Computed values

transition-state theory on PBEsol gives an isolated Ir adatom at an Ni-alloyed B-type step edge on Ir(111) (Ni in alternate edge sites) (remark: the same calculation in r2SCAN+rVV10 missed its lab check on barriers; the adatom is metastable, as it's lower once it enters or rearranges the surface; the added element's arrangement is assumed) a hop frequency per pathway on the terrace at 25 °C of 290000 s⁻¹, a hop frequency per pathway on the terrace at 100 °C of 7.3e+06 s⁻¹, a hop frequency per pathway on the terrace at 250 °C of 2.9e+08 s⁻¹ and a hop frequency per pathway on the terrace at 400 °C of 2.2e+09 s⁻¹.
DFT-r2SCAN predicts that Heusler MgNi2Sn (remark: not checked against measurements) has a ballistic conductance per unit area across the (001) plane of 0.902 ×10¹⁵ S/m², a ballistic conductance per unit area across the (110) plane of 0.912 ×10¹⁵ S/m², a ballistic conductance per unit area across the (111) plane of 0.933 ×10¹⁵ S/m² and a ballistic conductance per area, mean over all planes of 0.913 ×10¹⁵ S/m².
ωB97M-V//ωB97X-D3(BJ) gives the gas-phase dissociation CuCp(CNMe) → Cu(CNMe) + Cp (CNMe: methyl isocyanide) (remark: not checked against measurements) a ΔE_diss(0 K) of 3.73 eV.
RPBE//rev-vdW-DF2 predicts that O-precovered Ru(10-15) (8.9 O per nm²) with adsorbed CO2 (supercell area of 1.35 nm²) (remark: the same calculation in rev-vdW-DF2 missed its lab check on clean surfaces; the search may have missed a lower arrangement of the layer) has an energy of adsorption (negative = exothermic) of 0.17 eV.
r2SCAN with HSE06 band edges + a polaron self-interaction correction predicts that Ti replacing Zn in ZnInGaO4 (IGZO) (R3m) (best-case growth conditions for incorporation, μ_Ti = -3.92 eV and μ_Zn = -0.21 eV with the elemental standard states as zero) (remark: not checked against measurements) has a formation energy (charge +1, Fermi level at VBM) of -2.64 eV.
transition-state theory on optB88-vdW//r2SCAN+rVV10 (no better than guessing on published processes) predicts that the initial uptake of MoO2Br2 after the inhibitor (dimethylamino)trimethylsilane (100 Pa; a full layer wherever it stays) on clean Mo(110) surface versus an a-SiO2 surface with 4.1 OH groups per nm² (partial pressure of the precursor: 10 Pa) (remark: r2SCAN+rVV10 missed its lab check on sticking probabilities; first steps on ideal surfaces, not a film's selectivity; one patch of a glass that a learned potential made; the slab has a lower form; this approach missed its lab check on selectivity; uptake on Mo(110) may be too high) has a log10 of the uptake rate ratio of Mo(110) to SiO2 at 250 °C of 13.2.
HSE06 on r2SCAN geometries predicts that an O atom (bonded to 2 Ga and 2 Zn; 3.84 Å from the defect) at interstitial H (charge +1; as a hydroxyl; nearest metals Ga at 2.2 Å, Zn at 2.4 Å, Zn at 2.5 Å, Zn at 2.6 Å and Ga at 2.7 Å) in amorphous Ga-Zn mixed oxide with a molar Ga-to-Zn ratio of 1:1 (remark: such values missed their lab check; a learned potential made the glass) has a ¹⁷O QCC (C_Q) of 2.33 MHz.
RPBE-D3//r2SCAN+rVV10 predicts that SiMe2Cl2 adsorbed on hydroxylated monoclinic HfO2(-111), with 2.3 terminal OH and 2.3 bridging OH per nm² (coverage 0.76 per nm², intact) (remark: not checked against measurements; partly dissociated, with a bond stretched by over 18%; at best metastable, as a reacted form is lower in r2SCAN+rVV10) has an adsorption energy, defined as E(adsorbate/surface) − E(surface) − E(free adsorbate) of -0.86 eV.
ωB97M-V//r2SCAN+rVV10 gives H2 adsorbed on methylated amorphous SiO2 (a model of SiOCH), with 2.8 Si-CH3 and 1.4 OH per nm², carrying the product of O-H* + Ru(PhEt)(Et-chd) → O-Ru(PhEt)(Et-chd·H)* (surface cell area 1.45 nm²) (remark: not checked against measurements; one patch of a glass that a learned potential made; the slab may have a lower form) a ΔE_ads for the molecularly adsorbed state (negative = stable) of -0.06 eV.
HSE06 on r2SCAN+rVV10 geometries predicts that the antipolar Pbca phase of Hf0.5Zr0.5O2 with Sc substituted on 6.25% of the cation sites and 1.56% of the O sites vacant for charge compensation (zero external stress, random alloy modelled by one Hf15Zr15Sc2O63 SQS) (remark: not checked against measurements) has a calculated band gap (counting any defect levels) of 5.1 eV.
DFT-r2SCAN gives interstitial Ag in MgO (Fm-3m) (in the lowest form on its migration path) (remark: a rival form or path lies close; not checked against measurements) a minimum principal component of the elastic dipole tensor, charge state +1, Fermi level at the valence band maximum (positive for expansion) of 23.0 eV, an intermediate principal value of the force dipole tensor (elastic dipole, positive for dilation of the crystal) in the +1 charge state, EF at the valence band top of 38.3 eV and a maximum eigenvalue of the elastic dipole tensor Pij for q = +1 and EF = E_VBM (positive = expansive) of 38.9 eV.
DFT-HSE06 gives the C-F pair (C_Si–F_i) in diamond cubic elemental silicon (Fd-3m) (charge 0, spin 1/2, about Cs symmetry, nucleus: Si with 4 Si at 2.35 to 2.41 Å, 4.17 Å from the atom with the most spin, mean of 2 alike) (remark: this charge is never the stable one; probably depends on the cell's size) a site spin magnetisation (Voronoi-cell integration) of 0.004 electrons and a s contribution to the site's PAW-sphere spin magnetisation of 0.003 electrons.